DFT results

We ran r²SCAN on Ga on the Si site in hafnium nickel silicide (HfNi₄Si₂) (P4₂/mnm, #136) (1 in 8) and found that its unit-cell edge length a is 6.900 angstrom, its c-axis length is 3.653 angstrom, its mean dopant–neighbour distance over the 6 closest atoms is 2.353 angstrom and its change in average atomic volume is 0.786 %.
When the (101̄0) surface of titanium ruthenium phosphide (TiRuP) (P6̄2m, #189) (16.1 Å film) is calculated with r²SCAN+SOC, the electronic density of states near the Fermi level (within about 0.2 eV) is 0.672 states/eV per atom.
When the (100) surface of LaSc₂Al₂ intermetallic (P4/mbm, #127) (8.5 Å film) is calculated with GGA-PBEsol, the electronic density of states near the Fermi level (within about 0.2 eV) is 1.366 states/eV per atom.
When the (112̄0) surface of alpha-N₂SZr₂ (3.6 Å film) is calculated with HSE03 (remark: doubtful: it includes the strain energy of another functional's geometry), the surface energy per unit area is 1.52 J m-2.
We ran r²SCAN+D3(BJ) on the (001) surface of CuO₈P₂Zn₂ (P1̄, #2) (6.1 Å film) and found that its magnetization M is 0.08 μB per atom.
When scandium zinc sulfide (Sc₃ZnS) (Cmcm, #63) is calculated with r²SCAN, the ρ is 3.851 g/cc, the average nearest-neighbour interatomic distance is 2.566 angstrom, the unit-cell edge length a is 3.626 angstrom, the b is 11.69 angstrom, the c-axis length is 9.450 angstrom and the average distance between S and its 6 nearest neighbours is 2.512 angstrom.
We ran r²SCAN+rVV10 on the (110) surface of Ir₃Ni intermetallic (P4/mmm, #123) (7.6 Å film) and found that its electron work function is 5.57 eV.
We ran r²SCAN on Al₄AsGa₄Sb₇ (Cm, #8) and found that its unit-cell edge length a is 14.29 angstrom, its b is 4.318 angstrom, its c-axis length is 14.92 angstrom and its β angle of the conventional unit cell is 100.1 deg.
When a neutral Pt antisite on the Mg site (next to 8 Mg and 2 Pt) in SrMg₁₁Pt intermetallic (P1̄, #2) (26-atom cell, from the pure elements) is calculated with HSE (remark: doubtful: it includes the strain energy of another functional's geometry), the formation energy is -1.92 eV.
When Ni on the Si site (site 1 of 2) in 4H-carborundum (P6₃mc, #186) (6.25% Ni) is calculated with PBEsol+DMFT, the largest paramagnetic-state d-shell local moment at long times is 0.212 μ_B and the largest equal-time local magnetic moment of any d shell is 1.153 μ_B.
When YScTa2O8 (P2) is calculated with MACE-MPA-0 (machine-learned potential), the B0 is 145 GPa.
We ran HSE on the (112̄0) surface of SeTeTlY (P6̄m2, #187) (4.2 Å film) and found that its calculated minimum direct energy gap is 2.924 eV.
When the neutral Bi vacancy in As₂BiY₃ (P3̄m1, #164) (24-atom cell) is calculated with r²SCAN, the average outward breathing displacement of the defect's nearest neighbours is 0.003 angstrom and the maximum host-atom displacement is 0.034 angstrom.
We ran GGA-PBEsol on ScSi (scandium monosilicide) (P2₁/m, #11) and found that its electronic density of states near the Fermi level (within about 0.4 eV) is 0.530 states/eV per atom.
When Sn substituting for S (site 1 of 2) in 4H-ZnS (P63mc) (1 in 16) is calculated with HSE, the calculated energy gap between occupied and unoccupied states is 0.000 eV.
We ran r²SCAN on lanthanum yttrium silver oxide (LaY₃Ag₄O₄) (I4mm, #107) and found that its E_form is -2.21 eV/atom.